Calculated properties

2H-MoTe2 (space group P63/mmc) with Nb replacing 3.12% of the Mo atoms (4.1×10²⁰ cm⁻³), layered bulk crystal, periodic neutral dopants, pristine r2SCAN+rVV10 cell, no SOC / LAK on r2SCAN+rVV10 geometries (remark: the same calculation in HSE06 missed its lab check) / calculated change in the band gap on doping (between the host-like band edges) -0.020 eV
reaction Ru(EtCp)(dmpd)* + O* → Ru(CH3C(CH)CHC(CH2)CH3)(EtCp)* + OH* on Ru(0001) precovered with 5.0 O per nm², 1.59 nm² cell, dmpd: 2,4-dimethylpentadienyl / harmonic transition-state theory on RPBE//rev-vdW-DF2 (remark: may be too fast, as any rise to the separated fragments isn't counted) / log10 of the forward rate constant in s⁻¹ (200 °C, per site at unit coverages) -1.5 / log10 of the forward rate constant in s⁻¹ (300 °C, per site at unit coverages) 1.0 / log10 of the forward rate constant in s⁻¹ (400 °C, per site at unit coverages) 2.8
amorphous InGaZnO4 of low density (4.75 g/cm³), O atom (bonded to 2 In and 1 Ga; 3.24 Å from the defect) at an O vacancy (charge 0; the missing O was bonded to 2 In and 1 Zn; nearest metals In at 2.1 Å, In at 2.2 Å, Zn at 2.5 Å, Zn at 2.8 Å and Zn at 3.6 Å) / r2SCAN (remark: not checked against measurements; a learned potential made the glass; with the core hole its sign may differ) / initial-state O 1s binding-energy shift (relative to its element's mean in the defect-free film) 0.08 eV / initial-state O 1s binding-energy shift (relative to the same atom without the defect) -0.38 eV
gas-phase reaction GaH2(NMe2) → GaH2 + NMe2 / ωB97M(2)//PBE0-D3(BJ) (remark: not checked against measurements) / bond dissociation enthalpy at 298 K 348.4 kJ/mol
pseudomorphic Fe on TiN(111) with a full monolayer of O on the next N sites, 1 ML / r2SCAN+rVV10 (remark: an idealized termination) / work function 4.31 eV / shortest distance from the first layer to substrate O 1.91 Å / Bader charge per atom of the first layer 0.35 e / magnitude of the top layer's Hirshfeld spin moment per atom 3.49 μB / top layer's d-band centre relative to the Fermi level -1.76 eV
amorphous SiO2 with an OH coverage of 4.1 nm⁻², etch step (*O)3Si(OH) + H2O(g) + H2O(g) → (*O)2Si(OH)2 + *OH + H2O(g) (H2O breaking the Si-O back bond, with a second H2O as the proton's relay), at one SiO₄ unit with initial-state Si–O distances of 1.59, 1.61, 1.64 and 1.65 Å, lateral cell area 1.45 nm² / ωB97M-V//r2SCAN+rVV10 with a CCSD(T) cluster correction (remark: r2SCAN+rVV10 missed its lab check on barriers; a higher saddle may lie on the way; one patch of a glass that a learned potential made; one site of one small amorphous model; the surface is metastable, as it has a lower form) / activation barrier (from the adsorbed state) 1.47 eV / transition-state energy (relative to the separated reactants) 0.22 eV / reverse barrier (from the adsorbed products) 1.84 eV
wurtzite AlN with Zn on 8.33% of the cation sites and Si on 8.33% of the cation sites, stress-free, one quasi-random Al40Zn4Si4N48 cell, uniform polarization reversal through the layered hexagonal structure / LDA (remark: not checked against measurements) / switching barrier 222.2 meV per formula unit / energy of the reversed state relative to the start, with the dopants left in place 0.6 meV per formula unit / spontaneous polarization (half the charge switched along c) 137.7 μC/cm²
3C-SiC [F-43m], interstitial Fe, in the lowest form on its migration path / HSE06 (remark: not checked against measurements) / lowest principal value of the elastic dipole (positive if it expands the crystal) (charge 0) 11.9 eV / middle principal value of the elastic dipole (positive if it expands the crystal) (charge 0) 14.9 eV / highest principal value of the elastic dipole (positive if it expands the crystal) (charge 0) 14.9 eV